Computed values

When MgBi<sub>2</sub>Tl<sub>2</sub>Te<sub>5</sub> in P3m1 is calculated with r2SCAN with spin-orbit coupling, the single-axis share of the spin texture at the conduction band minimum in r²SCAN is 50 % and the valley splitting at the valence band maximum (r2SCAN) is 0.000 meV.